Simulation summary

α-alumina (space group R-3c, no. 167), Au_Al, charge -2 | DFT (r2SCAN) (remark: such values missed their lab check, which had only other elements) | ΔEB(Al 2p) relative to the perfect crystal (initial state, mean of 3 atoms 2.9 Å from the defect centre) -0.89 eV | ΔEB(Al 2p) relative to the perfect crystal (initial state, mean of 3 atoms 3.0 Å from the defect centre) -0.73 eV | initial-state Al 2p core-level binding energy shift relative to the pristine crystal for an atom 3.2 Å from the defect center -1.24 eV